Calculated properties

| formula | space group | method | result |
|---|---|---|---|
| tetragonal lithium phosphide LiP7 | I41/acd | r2SCAN | electron density of states mass 5.9 m_e; effective density of conduction states at 300 K 3.6e+20 per cm³; distance to the next conduction band 0.00 eV; hole mass 2.6 m_e; hole density of states mass 4.8 m_e; effective density of valence states at 300 K 2.7e+20 per cm³ |
| boyleite (ZnSO4·4H2O) | - | r2SCAN+rVV10 | electron density of states mass 0.49 m_e; effective density of conduction states at 300 K 8.6e+18 per cm³; distance to the next conduction band 0.78 eV; hole mass 16 m_e; hole density of states mass 13 m_e; effective density of valence states at 300 K 1.2e+21 per cm³ |
| tetragonal BiMgO2F | P4mm | r2SCAN | electron density of states mass 0.39 m_e; effective density of conduction states at 300 K 6.1e+18 per cm³; distance to the next conduction band 4.50 eV; hole mass 1.8 m_e; hole density of states mass 5.5 m_e; effective density of valence states at 300 K 3.2e+20 per cm³ |
| monoclinic francium cobalt vanadium fluoride FrCoVF6 | C2/m | r2SCAN+U | electron density of states mass 24 m_e; effective density of conduction states at 300 K 2.9e+21 per cm³; distance to the next conduction band of its spin 0.01 eV; distance to the conduction bottom of the other spin 1.27 eV; hole mass 5.9 m_e; hole density of states mass 7.7 m_e |
| orthorhombic calcium lead hydride Ca3PbH2 | Cmcm | r2SCAN | electron density of states mass 0.39 m_e; effective density of conduction states at 300 K 6.2e+18 per cm³; distance to the next conduction band 0.63 eV; hole mass 0.47 m_e; hole density of states mass 0.83 m_e; effective density of valence states at 300 K 1.9e+19 per cm³ |
| monoclinic rubidium lanthanum palladium hydride RbLaPd2H6 | C2/c | r2SCAN | electron density of states mass 2.7 m_e; effective density of conduction states at 300 K 1.1e+20 per cm³; distance to the next conduction band 0.17 eV; hole mass 1.9 m_e; hole density of states mass 5.5 m_e; effective density of valence states at 300 K 3.3e+20 per cm³ |
| scheelite-type yttrium arsenate | I41/a | r2SCAN | electron density of states mass 0.53 m_e; effective density of conduction states at 300 K 9.7e+18 per cm³; distance to the next conduction band 1.29 eV; hole mass 3.7 m_e; hole density of states mass 7.8 m_e; effective density of valence states at 300 K 5.5e+20 per cm³ |
| tetragonal thallium molybdenum chloride Tl2MoCl6 | I4/mmm | r2SCAN+U+rVV10 | electron density of states mass 1.9 m_e; effective density of conduction states at 300 K 6.8e+19 per cm³; distance to the next conduction band of its spin 1.16 eV; hole mass 2.1 m_e; hole density of states mass 3.4 m_e; effective density of valence states at 300 K 1.6e+20 per cm³ |